Simulation summary

Task: estimate the LAK result for GeSi5 (I-4m2) (-1% [110] uniaxial strain).
Answer: theoretical band gap 1.0 eV

Q: What does WC give for NaScPb2O6 (R3)?
A: The theoretical band gap is 1.0 eV.

Task: estimate the HSE12+SOC result for Nb5Cr (Cmmm).
Answer: theoretical band gap 0.0 eV

Task: estimate the HSE06 result for KAlS2 (I-4m2).
Answer: theoretical band gap 3.7 eV

Experimentally, unstrained ZrS2 (1T, P-3m1) has a band gap of 1.68 eV.
Q: What does HSE06 give for ZrS2 (Fd-3m) (in the TiS2 lattice)?
A: The theoretical band gap is 0.4 eV.

Q: What does HSE06+D3(BJ) give for In3Te4 (R-3m) ((0001) in-plane biaxial strain of -0.5%)?
A: The theoretical band gap is 0.0 eV.

Q: What does r²SCAN+SOC give for ordered Mg0.6Hg0.4Te (R3m)?
A: The theoretical band gap is 0.6 eV.

Q: What does r²SCANh give for BaAl2SiSe6 (P1) (biaxially strained by +2.4% in the (010) plane, cell otherwise fixed)?
A: The theoretical band gap is 3.6 eV.

Task: estimate the r²SCAN-L result for LaNi2As2 (I4/mmm) (biaxially strained by +1.5% in the (001) plane, cell otherwise fixed).
Answer: theoretical band gap 0.0 eV

Task: estimate the HSE06 result for HfZrCN (Pmn2_1).
Answer: theoretical band gap 0.0 eV

Q: What does r²SCAN+rVV10 give for Pt3TeO2Se3 (Cm)?
A: The theoretical band gap is 0.5 eV.

Q: What does WC give for ordered AlTlS0.5Se1.5 (P3m1) ((0001) in-plane biaxial strain of -1%)?
A: The theoretical band gap is 0.0 eV.

In experiments on MgSe (zincblende, F-43m), the band gap is 4.0 eV.
Q: What does HSE06+D3 give for MgSe (P4/nmm)?
A: The theoretical band gap is 3.0 eV.

Task: estimate the LDA+U result for ordered Mg0.25Hg0.25Zn0.5S (R3m) ((0001) in-plane biaxial strain of +2.4%).
Answer: theoretical band gap 1.0 eV

Task: estimate the r2SCAN result for ordered Sc4ZrZn0.5Hg0.5 (I4/mmm).
Answer: theoretical band gap 0.0 eV

Q: What does HSE06 give for TaIrCoAl (R3m) (biaxially strained by -3% in the (110) plane, cell otherwise fixed)?
A: The theoretical band gap is 0.9 eV.

Q: What does evGW0@r²SCAN give for HfSSe (P3m1) (at 4 GPa)?
A: The theoretical band gap is 1.0 eV.

Q: What does M06-SX give for MgYPdCu (F-43m)?
A: The theoretical band gap is 0.0 eV.

Task: estimate the HSE06 result for ordered GaP0.5As0.25Sb0.25 (P3m1) (+1% [1-100] uniaxial strain).
Answer: theoretical band gap 0.2 eV

Q: What does HSE06 give for Ta2V4C3 (P3m1) (in the Ta2Nb4C3 lattice)?
A: The theoretical band gap is 0.0 eV.

Task: estimate the DD-RSH-CAM result for Rb2KCl3 (P-3m1).
Answer: theoretical band gap 8.7 eV

Q: What does MS0 give for AgHg2LuSe2S2 (Cm)?
A: The theoretical band gap is 0.3 eV.

Task: estimate the LDA result for Zr4InN2S (P-6m2) (in the Zr4InC2S lattice).
Answer: theoretical band gap 0.0 eV

Q: What does PBEsol+DMFT give for CuO (I41/a)?
A: The theoretical band gap is 0.2 eV.